Computed values

r2SCANh gives ordered Sn$_{0.25}$Si$_{0.75}$ (P3m1) (-3% uniaxial strain along [0001], other dimensions held) (remark: doubtful) a calculated minimum direct energy gap of 0.657 eV.